Simulation summary

## ReZrS4, substitutional Bi impurity at the Re site (BiRe) in a sheet, 1 in every 6 substituted
PBEsol results
E_vac − E_VBM: 5.8 eV